Compound & Space group & System & Theory & Remark & Result \\
\hline
(1 1 2) Zn$_{2}$InGa$_{2}$ surface & No. 139 & Zn termination above InGa$_{2}$ & r2SCAN & - & mean in-plane tensile surface stress 1.4 N/m \\
Mg$_{5}$CdO$_{6}$ & No. 12 & hydrogen interstitial (H$_{i}$) & r2SCAN with HSE06 band edges & - & trap level E$_{t}$ − E$_{v}$ (1+/1-) 3.93 eV; trap depth E$_{c}$ − E$_{t}$ (1+/1-) 0.62 eV \\
NaInW2O8 & P2/c & (100) surface, ending in half a plane of Na over O, from the bulk band edges & r2SCAN & - & conduction band minimum below the vacuum level 1.15 eV \\
α-Al2O3 & R-3c & Y on Al's site next to a vacancy of O & HSE06 & shallow levels aren't counted & q$_{min}$ (most negative stable charge) -2 e \\